First-principles data

Task: estimate the r2SCAN meta-GGA result for interstitial O near the interface of Al2O3 on Ga-terminated GaAs(001) (1.4 Å into the amorphous Al2O3 from interface 2, the lower cation-terminated (001) face of GaAs against Al2O3, bonded to 1 Al + 1 O at charge 0, bonded to 1 Al + 1 Ga at charge -2) (remark: one site in one model; one charge is only metastable; the same calculation in HSE06 missed its lab check).
Answer: transition level above valence band of GaAs (0/-2) -0.65 eV

Q: What does HSE06 hybrid DFT give for a single As vacancy near where HfO2 meets the Ga-terminated (001) face of GaAs (depth 4.7 Å into GaAs from interface 1 (top cation-terminated GaAs(001)/HfO2 interface), bonded to 4 Ga) (remark: one site in one model; a metastable level; the defect moves or rebonds away from this site; not converged with the cell's size; this method missed its lab check)?
A: The transition level above valence band of GaAs (-1/-2) is 1.25 eV, the transition level below conduction band of GaAs (-1/-2) is -0.01 eV, the transition level above valence band of amorphous HfO2 (-1/-2) is 3.41 eV, the transition level below conduction band of amorphous HfO2 (-1/-2) is 2.14 eV, the transition level above valence band of GaAs (-2/-3) is 0.83 eV and the transition level below conduction band of GaAs (-2/-3) is 0.42 eV.